InGaZnO$_{4}$ with an amorphous structure, Ga atom (bonded to 4 O; 2.98 Å from the defect) at an O vacancy holding two H (charge +2; as one H on metal and a hydroxyl; the missing O was bonded to 2 Ga and 1 Zn; nearest metals Ga at 1.8 Å, Ga at 1.9 Å, Zn at 2.5 Å, Zn at 3.9 Å and Ga at 3.9 Å)
functional: LAK on r2SCAN geometries
remark: such values missed their lab check; a learned potential made the glass
quadrupole coupling C_Q of ⁷¹Ga: -19.3 MHz